{"compound": "initially bare SrO-terminated tetragonal SrTiO3(001) surface with 2 F in place of each of 5.0 O per nm²", "system": "1.21 nm² slab cell", "method": "r2SCAN+rVV10", "remark": "a rebuilt layer, which a real surface needn't reach; from a provisional projection", "mean F-Ti ICOHP (added F bonded to 3 Sr and 1 Ti, with at least one of those over 0.6 Å above it) [eV]": -2.53, "mean F-Ti bond order ICOBI (added F bonded to 3 Sr and 1 Ti, with at least one of those over 0.6 Å above it)": 0.27, "mean F-Sr ICOHP (added F bonded to 3 Sr and 1 Ti, with at least one of those over 0.6 Å above it) [eV]": -0.68, "mean F-Sr bond order ICOBI (added F bonded to 3 Sr and 1 Ti, with at least one of those over 0.6 Å above it)": 0.07}